| Formula | Space group | System | Functional | Remark | Result |
|---|---|---|---|---|---|
| GaAs (gallium arsenide) | F-43m | periodically ordered alloy containing 1 P_As per 8 As lattice sites, cell formula Ga8As7P, SG F-43m, charge 0, tensile axis [111], other σij = 0 | r2SCAN | - | volume strain εV in tension at ε = 15% 12.0 %; volume strain εV in tension at ε = 17.5% 14.4 % |
| Cl-for-O substitution in amorphous Ga-Zn oxide with 1 Ga to every 1 Zn | - | on O site, pre-defect bond distances to Ga/Zn/Zn = 1.79/1.90/1.95 Å | HISS | a learned potential made the glass; not checked against measurements; one site in one model | energy change on filling the oxygen vacancy from ½Cl2 (charge 0 before and +1 after, Fermi level at the conduction band edge, negative if favourable) -1.23 eV; energy change on filling the oxygen vacancy from ½Cl2 (charge +2 before and +1 after, Fermi level at the conduction band edge, negative if favourable) -3.71 eV |
| F-substituted Cl:Si(100)-(2×1) (6.8 F/nm² replacing Cl, originally one Cl per dimer atom) | - | recoil ejection of SiF from the surface, 8.553 eV center-of-mass recoil of SiF along the outward normal, with its Si atom 1.51 Å below the highest atom and 3 Si-Si bonds to the substrate, cell area 1.18 nm², T = 0 K, one trajectory | r2SCAN molecular dynamics | - | outward normal displacement Δz of SiF at 101.88 fs 3.56 Å; outward normal displacement Δz of SiF at 124.66 fs 4.04 Å |
| the gas-phase dissociative ionization e⁻ + TeMe → Te⁺ + CH3 + 2 e⁻ | - | - | B2GP-PLYP-D3(BJ)//ωB97X-D3(BJ) | not checked against measurements | 0 K thermochemical limit for the reaction 11.08 eV |
| rhombohedral yttrium oxyfluoride | - | Cu-on-Y substitution (Cu_Y) | DD-RSH-CAM | this charge state isn't settled | nearest-neighbour Cu–F distance, charge state +2 1.92 Å; off-center displacement of Cu (charge state +2) 0.72 Å; nearest-neighbour Cu–O distance, charge state +1 1.92 Å; off-center displacement of Cu (charge state +1) 0.62 Å; nearest-neighbour Cu–O distance, charge state -1 1.93 Å; off-center displacement of Cu (charge state -1) 0.82 Å |
| a-In–Ga–Zn–O with cation ratio In:Ga:Zn = 5:1:6 | - | O atom (bonded to 1 In and 3 Zn; 3.13 Å from the defect) at interstitial H (charge -1; as a hydroxyl; nearest metals Zn at 2.4 Å, Ga at 2.5 Å, Zn at 2.6 Å, In at 2.8 Å and In at 3.0 Å) | r2SCAN | not checked against measurements; a learned potential made the glass; it may ionize in a larger cell; metals trap two of the electrons, and in HSE06 such forms are almost never as stable as charge +1; without the cell's charged background, about 0.2 eV higher per unit of positive charge; with the core hole its sign may differ | O 1s binding energy shift in the initial-state approximation, relative to the O mean in the pristine film 0.23 eV; initial-state oxygen 1s core-electron binding energy minus that of the same atom without the defect -0.06 eV |
| InP (indium phosphide) | - | P–Si defect pair (P_In–Si_In), charge +1, Cs symmetry, local vibrational mode: the 8th highest of 10 found about its light atoms, in a phonon gap | r2SCAN | the defect has a further local mode, which wasn't calculated; further local modes may be missing | fraction of the mode's kinetic energy localized on the defect's Si atom 0.27; kinetic energy fraction of the mode localized on a P neighbor at 2.34 Å from the defect Si 0.21; kinetic energy fraction of the mode localized on a P neighbor at 2.33 Å from the defect Si 0.07; kinetic energy fraction of the mode localized on a P neighbor at 2.29 Å from the defect Si 0.06; kinetic energy fraction of the mode localized on a P neighbor at 2.21 Å from the defect Si 0.03; fraction of the mode's kinetic energy localized on the defect's P atom 0.02 |
| TiAl3 | I4/mmm | Ir on Al's site, the lowest of the inequivalent sites, rich limits set by the pure elements or spontaneous vacancies, ignoring other compounds | r2SCAN | not checked against measurements | solution energy of Ir under Ti-rich conditions, relative to bulk Ir -1.03 eV; solution energy of Ir under Al-rich conditions, relative to bulk Ir -0.45 eV |
| gaseous SnCl2I⁺ | - | singlet, cation of: dichloroiodotin | ωB97X-D3(BJ) | - | Sn–Cl distance (center to ligand) 2.228 Å; R_Sn–I 2.528 Å; θ_Cl-Sn-Cl 114 °; θ_Cl-Sn-I 123 ° |
| the reaction C2H2* → CHC* + H* on Al-terminated γ-TiAl(110) | - | - | rev-vdW-DF2 | - | length of the breaking C-H bond in the transition state 1.61 Å; imaginary frequency of the transition state (magnitude, rigid slab) 808 cm^-1; net Bader charge of the adsorbate at the transition state -2.81 e; E_ZPE(TS) − E_ZPE(IS) -0.14 eV |
| bare cubic TaN(100), distorted | - | surface Ta atom (bonded to 5 N, and to O and C of the adsorbate; 0.6 Å below the adsorbate-free surface's top heavy atom; one of 2 alike) beside intact adsorbed Mo(CO)6, coverage 0.65 per nm² | PBEsol ΔSCF on r2SCAN+rVV10 geometries | its lab check passed, but had no case like this; the thin slab distorts; the surface is metastable, as it has a lower form; the slab is probably too thin, so it may be 0.4 eV off | Ta 4f7/2 relative binding energy (substrate line set to zero) 0.05 eV |
| pristine copper (111) substrate | - | surface Cu atom (bonded to 9 Cu, and to Br of the adsorbate; level with the adsorbate-free surface's top heavy atom; one of 4 alike) beside intact adsorbed TiBr4, coverage 1.14 × 10¹⁴ cm⁻² | r2SCAN ΔSCF on r2SCAN+rVV10 geometries | its lab check passed, but had no case like this | Cu 2p3/2 XPS peak position on a Fermi-referenced binding-energy scale calibrated with one measured line 932.63 eV; Cu 2p3/2 relative binding energy (substrate line set to zero) -0.17 eV; Cu 2p3/2 initial-state shift vs. the substrate line -0.34 eV; final-state contribution to the Cu 2p3/2 core-level shift relative to the substrate peak 0.17 eV |
| Ir (iridium) | Fm-3m | substitutional W on the Ir site at the 1/2⟨110⟩ edge dislocation, Burgers vector b = 1/2⟨110⟩, ξ = ⟨112⟩, glide on (111), linear defect density of 1 per 9.4 Å | PBEsol | - | W nearest-neighbour distance in bulk 2.69 Å; Löwdin atomic charge on W (bulk) 0.16 e |
| O interstitial in amorphous In2O3 | - | site where the 0 charge state forms a peroxide anion, one O coordinated to three In at 2.22, 2.28 and 2.34 Å, the other to two In at 2.15 and 2.51 Å | HISS | a learned potential made the glass; not checked against measurements, and a related check on crystals missed; one site in one model | trap depth Ec − Et (0/-2) 0.94 eV; trap level Et − Ev (0/-2) 1.94 eV |
| gas-phase dissociative ionization e⁻ + Ti(OtBu)3 → Ti(OtBu)2 + OtBu⁺ (rearranged) + 2 e⁻ | - | - | ωB97M-V//ωB97X-D3(BJ) | not checked against measurements | 0 K thermochemical limit for the reaction 10.55 eV |
| O-precovered Ru(0001) (0.25 ML, hcp sites, 2×2) | - | Cl atom (bonded to Ti, and to Ru of the surface; one of 2 alike) of intact adsorbed TiCl4, coverage 0.99 × 10¹⁴ cm⁻² | r2SCAN+rVV10 | partly dissociated, with a bond stretched by over 18%; at best metastable, as a reacted form is lower; a bond of the surface opens | bond length d(Cl-Ti) 2.43 Å; r(Cl_ads–Ru_surf) 2.42 Å; height relative to the topmost heavy atom of the surface before adsorption 1.2 Å |
| (3-dimethylaminopropyl)dimethylindium adsorbed on bare amorphous InGaZnO4 | - | adsorbed without dissociation, 0.86/nm² | r2SCAN+rVV10 | partly dissociated, with a bond stretched by over 18%; one small patch, and a learned potential made the glass; at best metastable, as a reacted form is lower in r2SCAN+rVV10 | shortest adsorbate–surface In–O distance 2.09 Å; shortest adsorbate–surface C–Ga distance 2.00 Å; largest change in d(In–C) from the free to the adsorbed molecule 1.568 Å; largest change in d(In–N) from the free to the adsorbed molecule -0.068 Å; largest change in d(C–N) from the free to the adsorbed molecule 0.012 Å |
| amorphous Si3N4 surface terminated with 4.3 NH2 and 4.3 NH per nm² | - | etch step (*N)3Si(NH2) + HF(g) + NH3(g) → (*N)2SiF(NH2) + *NH + NH3(g) (HF breaking the Si-N back bond, with NH3 as the proton's relay), four-coordinate Si site, Si-N = 1.72/1.75/1.77/1.77 Å in the initial state, 1.77 Å bond dissociates, 1.16 nm² periodic cell | r2SCAN+rVV10 | its edge-sharing tetrahedra may be unusually reactive; one patch of a glass that a learned potential made; one site of one small amorphous model; the surface is metastable, as it has a lower form | zero-point energy correction to the reaction energy from separated reactants to separated products 0.13 eV |
| an O vacancy near the interface of amorphous Al2O3 on β-Ga2O3(-201) | - | 1.1 Å into the β-Ga2O3 from interface 1, total charge 0, reaction: the O vacancy + H2 → 2 H on its cations | RPBE + transition-state theory with a kT/h prefactor | one path at one site in one model; not checked against measurements | order of magnitude, log10(k/s⁻¹), of the forward rate with zero-point vibrational energy correction at 125 °C 10.5; order of magnitude, log10(k/s⁻¹), of the forward rate with zero-point vibrational energy correction at 400 °C 11.7; log10 of the reverse-reaction rate per second with zero-point vibrational energy correction, 125 °C 0.2; log10 of the reverse-reaction rate per second with zero-point vibrational energy correction, 400 °C 5.6 |
| a-In–Ga–Zn–O with cation ratio In:Ga:Zn = 2:1:2 | - | Zn atom (bonded to 3 O; to 4 O without the defect; 2.66 Å from the defect) at an O vacancy (charge +2; the missing O was bonded to 1 In and 3 Zn; nearest metals Zn at 1.8 Å, Zn at 2.7 Å, In at 3.1 Å, Zn at 3.5 Å and Ga at 3.6 Å) | r2SCAN | not checked against measurements; a learned potential made the glass; includes a lasting rearrangement of the glass; without the cell's charged background, about 0.2 eV higher per unit of positive charge; with the core hole its sign may differ | Zn 1s binding energy shift in the initial-state approximation, relative to the Zn mean in the pristine film 0.50 eV; initial-state zinc 1s core-electron binding energy minus that of the same atom without the defect 0.44 eV |
| pristine (110) facet of Mo | - | ordered monolayer of the amine C10H6F17N (R-NH2 → RNH2*, R = 1H,1H,2H,2H-perfluorodecyl), areal density 2.38 nm⁻², 1-molecule supercell | BEEF-vdW on rev-vdW-DF2 geometries | not checked against measurements | reaction energy per molecule relative to the uncoated surface and gas-phase molecules (negative = favorable) -1.75 eV; work function Φ of the uncoated substrate 4.79 eV |
| an O vacancy with added F near the interface of amorphous HfO2 on amorphous InGa3Zn2O8 | - | 5.8 Å into the amorphous HfO2 from interface 1 | HSE06 | one site in one model; a lower structure may be missing; not checked against measurements | energy required to remove the F atom to a free atom, with the Fermi level at the VBM of amorphous InGa3Zn2O8 2.20 eV; energy gain on capture of a free F atom (positive if bound), Fermi level at the centre of the a-InGa3Zn2O8 gap 3.63 eV; F binding energy with EF at the conduction band edge of a-InGa3Zn2O8 (free-atom reference, positive = bound) 5.06 eV |
| bond-breaking step that turns adsorbed AlBrI3 into adsorbed AlI3 plus bromine adatom on Al/Sc-terminated Al3Sc(111) | - | - | rev-vdW-DF2 | this method missed its lab check; a lower path, on which other bonds change too, may exist | forward barrier Ea,fwd, referenced to the adsorbed reactant 0.86 eV |
| clean, fully strained Si0.25Ge0.75(001)-2×1, lattice-matched in plane to Si (strain −3.0%) | - | reaction SiH2Cl2(g) → SiHCl2* + H* (dissociative adsorption) at the two atoms of one dimer (bare Si and bare Si), 2.36 nm² slab cell | HSE06-D3(BJ)//r2SCAN+rVV10 | r2SCAN+rVV10 missed its lab check on barriers; one random arrangement of the alloy | Ea from the adsorbed state 0.20 eV; transition-state energy relative to the separated reactants -0.33 eV; energy barrier of the reverse step 2.12 eV; ΔE‡_overall, largest rise from any state to a subsequent one 0.20 eV |